Computed values

- K2CdBr3Cl in Cm: DD-r2SCANH calculated bandgap energy 5.96 eV
- AgAlSnTe2S2 in C2: GGA-PBEsol cell volume per atom 27.6 A^3/atom
- Mg2SnO4 in Cmc2_1: GGA-PBEsol minimum optical phonon frequency ω_min at the Γ point (imaginary modes negative) -27.06 cm-1, mean high-frequency relative permittivity 3.881, long-wavelength refractive index n∞ averaged over polarisation directions 1.970
- LiAgIn2SeS3 in P1: r²SCAN hole effective mass mh* harmonically averaged over directions 0.524 m0, max. Γ phonon freq. (computed cell) 351.1 cm-1, ΔE_mix vs. I-4 LiAgIn2S4 and I-4 LiAgIn2Se4 2.038 meV atom⁻¹
- Ti4SiGe3 in Cm: GGA-PBEsol formation energy per atom -0.71 eV/atom
- ReB2-type RuB2 in P63/mmc, +2% uniaxial strain along [0001], other dimensions held: r²SCAN minimum optical phonon frequency ω_min at the Γ point (imaginary modes negative) 172.3 cm-1
- In2B3As4Sb in Cm: DFT-LDA cell volume per atom 18.9 A^3/atom
- rock-salt VC in Fm-3m: r²SCAN near-Fermi-level density of states (DOS, window half-width ≈ 0.4 eV) 0.544 states/eV per atom, max. Γ phonon freq. (computed cell) 646.8 cm-1
- Cs5AuBr4 in I4/mmm: r2SCAN+D3(BJ)-ATM hole effective mass mh* harmonically averaged over directions 0.956 m0
- Nb4WC2N3 in P-6m2: HSEsol calculated bandgap energy 0.00 eV
- Hg8SSe7 in P3m1: Stillinger-Weber (force field) Voigt–Reuss–Hill shear modulus 19.41 GPa, E_VRH 51.95 GPa, elastic stiffness c11 80.99 GPa, elastic stiffness c12 41.91 GPa, elastic stiffness c13 37.81 GPa, elastic stiffness c33 84.70 GPa
- BaMn2PAs in I4mm: HSE (remark: doubtful: it relaxed to a cell whose proportions differ from the given one's by over 8%) compression modulus 46 GPa
- CaMgSeS in Amm2, -1.2% uniaxial strain along [010]: r2SCANh calculated lowest direct bandgap 3.858 eV
- BSe in R-3m, under 0.5 GPa: DD-RSH-CAM calculated bandgap energy 2.77 eV
- Rb2SnH6 in Fm-3m: PET-OMat-S (machine-learned potential) compression modulus 12 GPa
- IrCo7 in Fm-3m: HISS cell volume per atom 12.4 A^3/atom